1. ordered In$_{0.25}$Al$_{0.75}$As [P-43m], substitutional Ba on the In site ($\mathrm{Ba_{In}}$), ordered phase of the alloy, optimal growth conditions for incorporation, chemical potentials of -2.64 eV (Ba) and -0.63 eV (In) relative to their elemental references: r²SCAN with HSE06 band edges (remark: the defect may not keep this charge in a larger cell; not checked against measurements) formation energy at the VBM for charge state +3 3.73 eV
2. alpha-CaF$_{2}$, substitutional Se on the F site ($\mathrm{Se_{F}}$), chemical potentials referenced to the elemental phases: HSE06 (remark: an unsure finite-size correction; not checked against measurements) formation energy at the VBM for charge state +5 -5.15 eV
3. rhombohedral BaO$_{3}$Ti, substitutional Ru on the Ba site ($\mathrm{Ru_{Ba}}$), chemical potentials referenced to the elemental phases: HSE06 (remark: a hybrid suits this metal reservoir poorly; not checked against measurements) formation energy at the VBM for charge state -3 18.24 eV
4. ordered Mg$_{0.25}$Zn$_{0.75}$Se [P-43m], substitutional Si on the Se site ($\mathrm{Si_{Se}}$), ordered phase of the alloy, optimal growth conditions for incorporation, chemical potentials of 0 eV (Si) and -1.7 eV (Se) relative to their elemental references: r²SCAN with HSE06 band edges (remark: an unsure finite-size correction; not checked against measurements) formation energy at the VBM for charge state +4 0.26 eV
5. ordered Mg$_{0.5}$Zn$_{0.5}$Se [P-4m2], Ni in an interstitial position ($\mathrm{Ni_{i}}$), atomically ordered alloy, growth limit most favourable to defect formation, nickel chemical potential of 0 eV measured from the element: r²SCAN+rVV10 with HSE06 band edges (remark: a lower state may be missing; not checked against measurements) formation energy at the VBM for charge state +2 -0.37 eV, formation energy at the VBM for charge state +1 0.21 eV, formation energy at the VBM for charge state 0 1.93 eV, defect formation energy at mid-gap 1.69 eV
6. ordered In$_{0.75}$Al$_{0.25}$As [P-43m], substitutional Cd on the Al site ($\mathrm{Cd_{Al}}$), ordered phase of the alloy, optimal growth conditions for incorporation, chemical potentials of -0.17 eV (Cd) and -1.1 eV (Al) relative to their elemental references: r²SCAN+rVV10 with HSE06 band edges (remark: not checked against measurements) formation energy at the VBM for charge state -1 0.86 eV, defect formation energy at mid-gap 0.34 eV
7. tetragonal O$_{3}$PbTi, substitutional Pd on the Pb site ($\mathrm{Pd_{Pb}}$), under the most favourable growth conditions for the dopant, Δμ_Pd = 0 eV and Δμ_Pb = -1.49 eV relative to the elemental phases: r²SCAN with HSE06 band edges + a polaron self-interaction correction (remark: not checked against measurements) formation energy at the VBM for charge state +1 0.66 eV
8. orthorhombic Sb$_{2}$Se$_{3}$ [Pnma], substitutional O on the Se site ($\mathrm{O_{Se}}$), 4c Wyckoff site, 3-fold coordinated by antimony at 2.76 Å on average, optimal growth conditions for incorporation, oxygen and selenium chemical potentials of -2.42 and -0.48 eV relative to the pure elements: r²SCAN+rVV10 with HSE06 band edges (remark: a lower state may be missing; not checked against measurements) formation energy at the VBM for charge state 0 0.80 eV, defect formation energy at mid-gap 0.80 eV
9. ordered Ga$_{0.25}$Al$_{0.75}$P [P-43m], substitutional As on the P site ($\mathrm{As_{P}}$), ordered phase of the alloy, optimal growth conditions for incorporation, chemical potentials of 0 eV (As) and -0.14 eV (P) relative to their elemental references: r²SCAN with HSE06 band edges (remark: not checked against measurements) formation energy at the VBM for charge state 0 0.12 eV, defect formation energy at mid-gap 0.12 eV
10. inverse spinel O$_{4}$SnZn$_{2}$ [P4$_{1}$22], Pd in an interstitial position ($\mathrm{Pd_{i}}$), chemical potentials referenced to the elemental phases: HSE06 (remark: a lower state may be missing; a hybrid suits this metal reservoir poorly; not checked against measurements) formation energy at the VBM for charge state 0 3.87 eV
11. cubic Dy$_{2}$O$_{3}$, Cl in an interstitial position ($\mathrm{Cl_{i}}$), chemical potentials referenced to the elemental phases: HSE06 (remark: a lower state may be missing; the guest's 4f shell is frozen; not checked against measurements) formation energy at the VBM for charge state +2 1.40 eV
12. stibnite (S$_{3}$Sb$_{2}$), Cu in an interstitial position ($\mathrm{Cu_{i}}$), growth conditions chosen to minimise the dopant's formation energy, Cu chemical potential -0.26 eV referenced to the element: r²SCAN+rVV10 with HSE06 band edges (remark: a lower state may be missing; not checked against measurements) formation energy at the VBM for charge state +3 -0.76 eV, formation energy at the VBM for charge state +2 -0.51 eV, formation energy at the VBM for charge state +1 -0.56 eV, formation energy at the VBM for charge state 0 1.21 eV, formation energy at the VBM for charge state -1 2.23 eV, formation energy at the VBM for charge state -2 4.14 eV
13. zircon (O$_{4}$SiZr), substitutional Be on the Si site ($\mathrm{Be_{Si}}$), chemical potentials referenced to the elemental phases: HSE06 (remark: not checked against measurements) formation energy at the VBM for charge state -2 9.35 eV
14. cubic SZn, Au in an interstitial position ($\mathrm{Au_{i}}$), growth conditions chosen to minimise the dopant's formation energy, Au chemical potential 0 eV referenced to the element: r²SCAN with HSE06 band edges (remark: a lower state may be missing; not checked against measurements) formation energy at the VBM for charge state +1 0.93 eV, formation energy at the VBM for charge state -1 6.87 eV, defect formation energy at mid-gap 2.61 eV
15. ordered Sc$_{0.125}$Al$_{0.875}$N [Cm], substitutional Ir on the Al site ($\mathrm{Ir_{Al}}$), ordered alloy, 2a site coordinated by 4 N at an average distance of 1.91 Å, under the growth conditions most favorable for this defect, Δμ_Ir = 0 eV and Δμ_Al = -2.23 eV relative to the elemental phases: r²SCAN with HSE06 band edges (remark: the host itself is unstable; the chemical potentials are unsure; not checked against measurements) formation energy at the VBM for charge state +2 0.73 eV, formation energy at the VBM for charge state +1 2.35 eV, formation energy at the VBM for charge state 0 4.82 eV, formation energy at the VBM for charge state -1 8.11 eV, formation energy at the VBM for charge state -2 12.02 eV, defect formation energy at mid-gap 4.82 eV
16. anatase O$_{2}$Ti [I4$_{1}$/amd], substitutional Pd on the Ti site ($\mathrm{Pd_{Ti}}$), chemical potentials referenced to the elemental phases: HSE06 (remark: a hybrid suits this metal reservoir poorly; not checked against measurements) formation energy at the VBM for charge state +1 9.02 eV, formation energy at the VBM for charge state -1 12.24 eV, formation energy at the VBM for charge state -2 15.31 eV, formation energy at the VBM for charge state -3 18.77 eV
17. rhombohedral Bi$_{2}$Te$_{3}$, substitutional Rh on the Bi site ($\mathrm{Rh_{Bi}}$), under the most favourable growth conditions for the dopant, Δμ_Rh = -0.8 eV and Δμ_Bi = -0.2 eV relative to the elemental phases: r²SCAN+rVV10 with HSE06 band edges (remark: the defect may not keep this charge in a larger cell; not checked against measurements) formation energy at the VBM for charge state -1 2.08 eV, formation energy at the VBM for charge state -2 3.28 eV
18. GaInO$_{4}$Zn [R3m], Al in an interstitial position ($\mathrm{Al_{i}}$), growth conditions chosen to minimise the dopant's formation energy, Al chemical potential -3.89 eV referenced to the element: r²SCAN with HSE06 band edges (remark: a lower state may be missing; the guest may have taken a host atom's site; an unsure finite-size correction; not checked against measurements) formation energy at the VBM for charge state +3 -5.04 eV, defect formation energy at mid-gap -0.50 eV
19. ordered AlSb$_{0.125}$As$_{0.875}$ [F-43m], substitutional Ge on the Al site ($\mathrm{Ge_{Al}}$), ordered alloy, 16e site, 3 As + 1 Sb neighbours at a mean 2.49 Å, most favourable growth conditions, Δμ_Ge = 0 eV and Δμ_Al = -0.54 eV relative to the elements: r²SCAN with HSE06 band edges (remark: not checked against measurements) formation energy at the VBM for charge state +1 -0.18 eV, formation energy at the VBM for charge state -1 3.35 eV, defect formation energy at mid-gap 0.65 eV
20. ordered Hf$_{0.5}$Zr$_{0.5}$O$_{2}$ [P-1], substitutional Mn on the Hf site ($\mathrm{Mn_{Hf}}$), ordered phase of the alloy, optimal growth conditions for incorporation, chemical potentials of -4 eV (Mn) and -9.21 eV (Hf) relative to their elemental references: r²SCAN with HSE06 band edges (remark: not converged with the cell's size; not checked against measurements) formation energy at the VBM for charge state +2 0.23 eV
21. ordered In$_{0.125}$Al$_{0.875}$N [Cm], substitutional Li on the Al site ($\mathrm{Li_{Al}}$), ordered alloy, 2a site coordinated by 4 N at an average distance of 1.91 Å, Δμ_Li = -0.84 eV and Δμ_Al = -3.06 eV relative to the elemental phases: r²SCAN with HSE06 band edges + a polaron self-interaction correction (remark: a lower state may be missing; not checked against measurements) formation energy at the VBM for charge state -1 4.67 eV
22. ordered Ga$_{0.75}$Al$_{0.25}$P [P-43m], substitutional Ba on the Al site ($\mathrm{Ba_{Al}}$), ordered phase of the alloy, optimal growth conditions for incorporation, chemical potentials of -2.41 eV (Ba) and -1.19 eV (Al) relative to their elemental references: r²SCAN with HSE06 band edges (remark: not converged with the cell's size; not checked against measurements) formation energy at the VBM for charge state +1 3.90 eV, formation energy at the VBM for charge state 0 4.27 eV, formation energy at the VBM for charge state -1 5.29 eV, defect formation energy at mid-gap 4.14 eV
23. cubic O$_{3}$SrTi, substitutional Ba on the Ti site ($\mathrm{Ba_{Ti}}$), under the most favourable growth conditions for the dopant, Δμ_Ba = -4.87 eV and Δμ_Ti = -8.87 eV relative to the elemental phases: r²SCAN with HSE06 band edges (remark: not converged with the cell's size; not checked against measurements) formation energy at the VBM for charge state 0 5.65 eV, formation energy at the VBM for charge state -1 7.35 eV, formation energy at the VBM for charge state -2 8.60 eV, defect formation energy at mid-gap 5.27 eV
24. monoclinic ZrO2 [P21/c], Gd on Zr's site, with the pure elements as reservoirs: HSE06 (remark: a hybrid suits this metal reservoir poorly; the guest's 4f shell is frozen; not checked against measurements) formation energy at the VBM for charge state +1 2.18 eV